First-principles data

At the HSE06 level, the (11-20) surface of ScPd2Ga [P63/mmc] (10.6 Å film) shows a DOS near E_F (about ±0.2 eV) of 0.444 states/eV per atom. According to HSE06, PdNi₂P(010) surface [Cmcm] (film 8.3 angstroms in thickness) has a DOS near E_F (about ±0.2 eV) of 0.331 states/eV per atom. According to LDA, MgHf₂Ir₃(101) surface [P4/mmm] (film 9.0 angstroms in thickness) has a DOS near E_F (about ±0.2 eV) of 0.505 states/eV per atom. At the r2SCAN level, MgZn₂(001) surface [C2/c] (film 9.6 angstroms in thickness) shows a DOS near E_F (about ±0.2 eV) of 0.267 states/eV per atom. According to r2SCAN, a (001) thin film of Ta₄Mo (~8 Å thick ({100} of the parent cubic lattice)) has a DOS near E_F (about ±0.2 eV) of 0.932 states/eV per atom. At the HISS level, Au₅Zn₄Al [P4/mmm] shows a DOS near E_F (about ±0.2 eV) of 0.200 states/eV per atom. According to SCAN+rVV10, Zr₂IrPtSi₂(100) surface [Pmn2₁] (film 5.8 angstroms in thickness) has a DOS near E_F (about ±0.2 eV) of 0.785 states/eV per atom. According to MS-B86bl, Y₃PtAl₃Si₂(10-10) surface [P-62m] (film 17.8 angstroms in thickness) has a DOS near E_F (about ±0.2 eV) of 0.312 states/eV per atom. At the r2SCAN level, Ti₃Ru₂Sn₃ [P-62m] shows a DOS near E_F (about ±0.2 eV) of 0.417 states/eV per atom. At the r2SCAN level, SrAg₂Zn(11-20) surface [R-3m] (film 4.5 angstroms in thickness) shows a DOS near E_F (about ±0.2 eV) of 0.278 states/eV per atom. According to LDA, a (100) slab of rammelsbergite (NiAs₂) [Pnnm] (film 4.7 angstroms in thickness) has a DOS near E_F (about ±0.2 eV) of 0.670 states/eV per atom. According to LDA, MoCo₅(10-10) surface [P-62m] (film 3.8 angstroms in thickness) has a DOS near E_F (about ±0.2 eV) of 2.063 states/eV per atom, a near-E_F spin polarization of -46.41 % and a maximum local spin moment of 1.427 μB. At the r²SCAN+SOC level, HfV₃C₄(11-20) surface [R-3m] (film 4.5 angstroms in thickness) shows a DOS near E_F (about ±0.2 eV) of 0.519 states/eV per atom. According to PBEsol, Zr6In2N [Fm-3m] has a DOS near E_F (about ±0.2 eV) of 1.197 states/eV per atom. At the r2SCAN level, Mn₃Pt₂Ni₅(110) surface [Pmmm] (film 8.4 angstroms in thickness) shows a DOS near E_F (about ±0.2 eV) of 0.631 states/eV per atom, a near-E_F spin polarization of -54.43 % and a maximum local spin moment of 4.041 μB. At the LDA level, Zn₇Ga₃ [P-1] shows a DOS near E_F (about ±0.2 eV) of 0.285 states/eV per atom. At the rev-vdW-DF2 level, HfZr₂N(100) surface [Cmc2₁] (film 8.0 angstroms in thickness) shows a DOS near E_F (about ±0.2 eV) of 0.900 states/eV per atom. According to r²SCAN+SOC, Ta₃Ge₂(100) surface [P4/mbm] (film 3.4 angstroms in thickness) has a DOS near E_F (about ±0.2 eV) of 0.962 states/eV per atom. At the HSE06 level, TaCo₄Al₅(110) surface [P4/mmm] (film 8.0 angstroms in thickness) shows a DOS near E_F (about ±0.2 eV) of 0.362 states/eV per atom. At the SCAN+rVV10 level, a two-dimensional crystal of FeTa₂S₆ [C2/m] (2L) shows a DOS near E_F (about ±0.2 eV) of 0.149 states/eV per atom, a near-E_F spin polarization of -22.17 % and a maximum local spin moment of 2.356 μB. At the LDA level, a (001) thin film of IrRh₂ (approx. thickness 11 Å, Ni instead of the outermost Ir) shows a DOS near E_F (about ±0.2 eV) of 1.506 states/eV per atom. According to PBEsol, a (10-11) thin film of Nb₆Ni₇ (approx. thickness 8 Å, Ti instead of the outermost Nb) has a DOS near E_F (about ±0.2 eV) of 1.234 states/eV per atom. According to r²SCAN+SOC, LaCuIn(10-10) surface [P-62m] (film 6.4 angstroms in thickness) has a DOS near E_F (about ±0.2 eV) of 0.930 states/eV per atom. At the PBEsol level, Ga₇Al₃(110) surface [C2/m] (film 15.3 angstroms in thickness) shows a DOS near E_F (about ±0.2 eV) of 0.398 states/eV per atom.